Calculated properties

At the scalar-relativistic LDA level, a free pair of neutral helium and titanium atoms (ΔE = E_pair − ΣE_atom, lowest electronic state identified) (remark: not checked against measurements) shows an interaction energy (0.6 Å apart) of 75.07 eV, an interaction energy (0.7 Å apart) of 46.91 eV, an interaction energy (0.8 Å apart) of 30.23 eV, an interaction energy (0.9 Å apart) of 19.50 eV, an interaction energy (1 Å apart) of 12.40 eV and an interaction energy (1.1 Å apart) of 7.728 eV.